| Formula | Space group | Method | Density ρ [g/cm3] | Energy above the convex hull of competing phases [meV/atom] | Cohesive energy per atom [eV per atom] | Density of states at the Fermi energy [per eV per atom] |
|---|---|---|---|---|---|---|
| tetragonal UPt$_{2}$Si$_{2}$ | #129 | DFT-PBE | 12.94 | -83 | 6.08 | 0.92 |